Hf2N2Se [P63/mmc]
functional: MS-PBEl
harmonic average of the effective mass of holes over crystal directions: 0.396 m_e

ordered Al0.25Ga0.75O [C2]
functional: PBEsol
remark: doubtful
harmonic average of the effective mass of holes over crystal directions: 0.731 m_e

ordered AlP0.75As0.25 [P3m1]
functional: r2SCAN
harmonic average of the effective mass of holes over crystal directions: 0.395 m_e

ordered Si0.25Ge0.75C [Amm2]
functional: HSE06
harmonic average of the effective mass of holes over crystal directions: 0.836 m_e
SiC–GeC mixing energy (P42/mnm endmembers as reference): 9.747 meV per atom